SevenNet-0 (machine-learned potential) gives a Fe substitutional on Cu ($\mathrm{Fe_{Cu}}$) in Mg$_2$Cu$_3$Ge [P6$_3$/mmc] (1 in 18) a substitution energy E$_{sub}$ of 0.46 eV.
r2SCAN+SOC gives a Br substitutional on Se ($\mathrm{Br_{Se}}$) (site 2 of 2) in 4H(b)-tantalum diselenide (1 in 32) (remark: doubtful: it includes the strain energy of another functional's geometry) a substitution energy E$_{sub}$ of -0.42 eV.